{"formula": "monoclinic CaMg3Zn (010) surface", "sg": "P21/m", "case": "6.4 Å slab", "xc": "DFT (PBEsol)", "E_vac − EF [eV]": 3.31}
{"formula": "rhombohedral TiMo4 (0001) surface", "sg": "R-3m", "case": "18.1 Å slab", "xc": "optB86b-vdW", "E_vac − EF [eV]": 4.18}
{"formula": "orthorhombic Sc6ZnAl5 (010) surface", "sg": "Cmmm", "case": "21.2 Å slab", "xc": "DFT (PBEsol)", "E_vac − EF [eV]": 3.87}
{"formula": "Fe5Si", "sg": "P-3m1", "case": "(10-10) surface, 10.2 Å film", "xc": "EV93", "E_vac − EF [eV]": 3.68}
{"formula": "B2 VRu (110) surface", "case": "8.4 Å slab", "xc": "rVV10", "E_vac − EF [eV]": 4.87}
{"formula": "trigonal LaScPt2Ge2 (11-20) surface", "sg": "P-3m1", "case": "8.7 Å slab", "xc": "BEEF-vdW", "E_vac − EF [eV]": 4.25}
{"formula": "tetragonal PdZn3 (100) surface", "sg": "I4/mmm", "case": "7.4 Å slab", "xc": "r2SCAN+SOC", "E_vac − EF [eV]": 4.42}
{"formula": "SrAu4ZnIn", "case": "(100) slab, film thickness ~7 Å", "xc": "GAM", "E_vac − EF [eV]": 4.10}